DFT results

one layer of GaS placed on one layer of In$_2$Se$_3$ in its polar α phase, 2×2 on √3×√3, rotated 30°, strain on the polar layer, value with P pointing at GaS minus value with P pointing away from it
functional: optB86b-vdW
remark: not checked against measurements; sensitive to the choice of valence shells
area-normalised change in total energy: 0.57 meV/Å^2

zinc-blende SiGe, gold-on-silicon substitution, an ordered alloy, charge +1, spin 1, about C1 symmetry, nucleus: Si with 4 Ge at 2.38 to 2.42 Å, 3.98 Å from the atom with the most spin
functional: DFT-HSE06
remark: the ground state is unsure
spin-up minus spin-down electron count in the atom's Voronoi cell: 0.026 electrons
s contribution to the site's PAW-sphere spin magnetisation: 0.001 electrons
atomic p spin population ρ$_p$ (PAW sphere): 0.010 electrons
d contribution to the site's PAW-sphere spin magnetisation: 0.001 electrons

Cu in Fm-3m, cleavage through a sheet of Al on Cu sites in the (111) plane, 6.03 Al per nm² or 1 per 3 primitive cells of the plane, neutral cell, cut between atomic planes 2.06 Å apart, with Al on the relaxed surface after cleaving
functional: DFT-r2SCAN
E$_{vac}$ − E$_F$ (of the face with Al): 4.8 eV

acid hydrolysis of the Mo–O bond in the MoO$_3$ cluster model MoO$_2$(OH)-OMoO$_2$OH by aqueous H$_3$O⁺, 2 extra explicit H2O, [etchant] = 1 M, hydrolysis pathway
functional: PBE0-D3(BJ)/SMD//B3LYP-D4
remark: this method missed its lab check; the change with temperature is unreliable; the metal has fewer neighbors than in many solids, so may react far more easily than its film; the metal may hold too few waters; ωB97M-V's barriers on metals are below measured ones; forms with a further bridge, which can be much lower, were left out
log10 of the pseudo-first-order Eyring rate constant per bond in s⁻¹ at 80 °C and 1 mol/L etchant: 1.9
log10 of the pseudo-first-order Eyring rate constant per bond in s⁻¹ at 160 °C and 1 mol/L etchant: 2.2

a-Ga$_2$O$_3$, O atom (bonded to 3 Ga; 2.64 Å from the defect) at interstitial H (charge +1; as a hydroxyl; nearest metals Ga at 2.3 Å, Ga at 2.3 Å, Ga at 2.5 Å, Ga at 2.5 Å and Ga at 3.1 Å)
functional: DFT-r2SCAN
remark: not checked against measurements; a learned potential made the glass; without the cell's charged background, about 0.2 eV higher per unit of positive charge; with the core hole its sign may differ
ΔE$_B$(O 1s, initial state) with respect to the pristine-film O average: 0.12 eV
initial-state O 1s core-level binding energy shift relative to the same atom in the defect-free structure: -0.07 eV

bare Ta(110), Si atom (in C3H9Si; bonded to 3 C, and to 3 Ta of the surface) of reacted SiHMe3 (split into C3H9Si (on Ta) and H (on Ta)), coverage 0.81 per nm²
functional: r2SCAN ΔSCF on r2SCAN+rVV10 geometries
remark: not checked against measurements; other products may be lower
core-level Si 2p3/2 binding-energy shift (relative to Si bonded to H and 3 C in gaseous SiHMe3, after adding the adsorbate-free surface's work function): -1.29 eV
initial-state part of the Si 2p3/2 shift (relative to Si bonded to H and 3 C in gaseous SiHMe3, after adding the adsorbate-free surface's work function): 1.59 eV
final-state (screening) part of the Si 2p3/2 shift (relative to Si bonded to H and 3 C in gaseous SiHMe3, after adding the adsorbate-free surface's work function): -2.88 eV

CoCl on Co/Si-terminated CoSi(100) in the presence of preadsorbed iodine (5.1 × 10¹⁴ atoms/cm²), slab area 1.17 × 10⁻¹⁴ cm² per cell
functional: rev-vdW-DF2
remark: the search may have missed a lower arrangement of the layer
net Bader charge of the adsorbate: -0.47 e
ΔWF on adsorption: -0.11 eV
ω$_{max}$ of the adsorbate (harmonic): 270 1/cm

otherwise H-covered diamond(001)-2×1, reaction C2H4(g) → C2H4* (addition to dangling bonds; one C atom bonds to each site) at the two atoms of one dimer (bare C and bare C), 1.01 nm² cell
functional: r2SCAN+rVV10
ZPE shift of the forward reaction barrier, from the adsorbed state: -0.02 eV
ZPE contribution to the saddle-point energy relative to the separated reactants: 0.02 eV
ZPE correction to the adsorption energy of the unreacted adsorbed state: 0.03 eV
ΔE$_{ZPE}$ of the product state, referenced to the separated reactants: 0.19 eV

rutile stannic oxide in #136, cadmium-on-tin substitution, total magnetic moment 3 μB for q = +1 and 2 μB for q = 0, metastable configuration at q = 0
functional: DFT-HSE06
mass-weighted lattice relaxation ΔQ between the +1 and 0 charge states: 1.25 amu^½ Å
maximum atomic displacement between charge states +1 and 0: 0.07 Å

C-type yttrium(III) oxide, complex of a nitrogen-on-oxygen substitution and an aluminum-on-yttrium substitution, charge +4, C1 symmetry, local vibrational mode: the 3rd highest of 6
functional: PBEsol at r2SCAN's lattice
remark: its lab check passed, but had no case like this
harmonic vibrational wavenumber: 800 1/cm

fluorinated monoclinic HfO2(-111), with 18.3 F per nm², C atom (bonded to H and 2 C; one of 4 alike) of intact adsorbed benzotriazole, coverage 0.76 per nm²
functional: r2SCAN ΔSCF on r2SCAN+rVV10 geometries
remark: its lab check passed, but had no case like this; the surface is metastable, as it has a lower form; a bond of the surface opens
C 1s binding energy (referenced to the vacuum level of the adsorbate-free surface, calibrated to one measured line): 291.69 eV

an N vacancy near the interface of Si3N4 on Si(111), 4.5 Å into the amorphous Si3N4 from interface 1, at a site bonded to 3 Si
functional: TASK
remark: one site in one model; the same calculation in HSE06 missed its lab check
spacing of the (q/q−1) and (q+1/q) charge transition levels, U_eff = ε(q/q−1) − ε(q+1/q), at q = 0: -1.10 eV

an O vacancy near the interface of orthorhombic HfO2(100) on amorphous SiO2, 5.8 Å into the orthorhombic HfO2 from interface 1, at a site bonded to 3 Hf
functional: DFT-HSE06
remark: one site in one model; this method missed its lab check
spacing of the (q/q−1) and (q+1/q) charge transition levels, U_eff = ε(q/q−1) − ε(q+1/q), at q = +1: 0.43 eV
spacing of the (q/q−1) and (q+1/q) charge transition levels, U_eff = ε(q/q−1) − ε(q+1/q), at q = 0: 1.22 eV
spacing of the (q/q−1) and (q+1/q) charge transition levels, U_eff = ε(q/q−1) − ε(q+1/q), at q = -1: 0.01 eV

Al on W's site beside a vacancy of Se in free-standing monolayer 2H-WSe2
functional: DFT-HSE06
remark: not checked against measurements
pairing energy for neutral defects (positive if bound): 1.10 eV

an O vacancy near the interface of monoclinic ZrO2(001) on amorphous SiO2, 1.9 Å into the amorphous SiO2 from interface 2, at a site bonded to 2 Si
functional: TASK
remark: one site in one model; a metastable level in HSE06; the same calculation in HSE06 missed its lab check
thermodynamic transition level ε(+1/0) referenced to the valence band maximum of monoclinic ZrO$_2$: 0.75 eV

Cl elimination from adsorbed SiHCl$_3$ to adsorbed SiHCl$_2$ on Si-terminated RhSi(011) (MnP-type, lattice axes b < a < c) carrying 20.2 Rh/nm², slab area 1.58 × 10⁻¹⁴ cm² per cell
functional: rev-vdW-DF2
remark: this method missed its lab check on clean surfaces' barriers; an adsorbed state may be short-lived; it may split as it lands; the saddle is mainly another motion than the bond's breaking
reaction barrier measured from the adsorbed reactant: 0.12 eV